Computed values

ordered Cd0.5Hg0.5Te (P-4m2, tetragonal) by PBE => energy of mixing from CdTe and HgTe in the F-43m structure 4.611 meV/atom
ordered Cd0.25Hg0.75Te (P-43m, cubic) by Stillinger-Weber (force field) => energy of mixing from CdTe and HgTe in the F-43m structure 0.013 meV/atom